With r²SCAN, we obtain for Pd diffusing by the vacancy mechanism in MoSi2 [I4/mmm] (on the Si sublattice, in a pair with one Si vacancy) a net atomic charge of Pd from Bader analysis, lowest-energy state of -0.49 e, a local magnetic moment on Pd in the most stable configuration of 0 μB, a relaxation volume in the lowest-energy state of 1.6 Å³, a nearest palladium-molybdenum separation in the lowest-energy state of 2.53 Å and a nearest palladium-silicon separation in the lowest-energy state of 2.56 Å.